CoTi3 (space group Immm), +3% shear strain between [100] and [001]
functional: PBEsol
density of states within about 0.2 eV of the Fermi level: 1.191 states/eV per atom
mean Fermi velocity: 2.414 10⁵ m/s
energy relative to the unstrained cell: 2.683 meV/atom
shear stress: 1.990 GPa

VGeP (space group P4/nmm), on the lattice of TaGeP
functional: HISS
density of states within about 0.2 eV of the Fermi level: 0.164 states/eV per atom

Pd4Cr (space group I4/m)
functional: TASK
remark: not the ground state
density of states within about 0.2 eV of the Fermi level: 1.231 states/eV per atom
spin polarisation near the Fermi level: 77.28 %
largest spin moment on one atom: 3.819 μB

PtCu (space group P4/mmm)
functional: r2SCAN-L
density of states within about 0.2 eV of the Fermi level: 1.006 states/eV per atom
mean Fermi velocity: 3.718 10⁵ m/s

Sc2PN (space group P4/mmm), at 3 GPa
functional: optB88-vdW
density of states within about 0.2 eV of the Fermi level: 0.075 states/eV per atom

V2AgCu (space group P4mm)
functional: PBEsol
density of states within about 0.2 eV of the Fermi level: 1.059 states/eV per atom
mean Fermi velocity: 2.668 10⁵ m/s
Drude plasma energy (mean over directions): 4.436 eV
Drude plasma energy (in the basal plane): 4.717 eV
Drude plasma energy (along c): 3.814 eV
resistivity times mean free path, ρλ (mean over directions): 8.077 10⁻¹⁶ Ω m²

ScAlSi (space group Cmcm)
functional: r2SCAN-L
density of states within about 0.2 eV of the Fermi level: 0.307 states/eV per atom

Al3BP3Sb (space group P3m1)
functional: LDA
density of states within about 0.2 eV of the Fermi level: 0.145 states/eV per atom